Calculated properties

crystal	theory	C-P distance in the transition state (breaking bond) [Å]	magnitude of the transition state's imaginary frequency (rigid slab) [cm-1]	net Bader charge on the adsorbate in the transition state [e]	zero-point correction to the forward barrier [eV]
P(CH3)2(a) → PCH3(a) + CH3(a) on the copper (111) surface	rev-vdW-DF2	2.53	201	-0.19	-0.05